Simulation summary

r2SCAN+rVV10 gives the reaction O-Zr(NEtMe)2(OH)* + H2O → O-Zr(NEtMe)(OH)2* + HNEtMe (co-reactant's ligand exchange; following O-H* + Zr(NEtMe)4 → O-Zr(NEtMe)3* + HNEtMe and then O-Zr(NEtMe)3* + H2O → O-Zr(NEtMe)2(OH)* + HNEtMe; the grafted Zr is bonded to one O and one OH of the surface) on (101) surface of α-cristobalite SiO2 with 4.9 Q³ silanols per nm² (lateral cell size 1.63 nm²) (remark: this method missed its lab check on barriers) an E_a (from the adsorbed state) of 0.29 eV, an energy of the transition state with respect to the infinitely separated reactants of -0.57 eV, an activation barrier for the reverse reaction, starting from the adsorbed products of 1.02 eV and an overall barrier height including desorption, max(E_j − E_i) over all states i and later states j of 0.95 eV.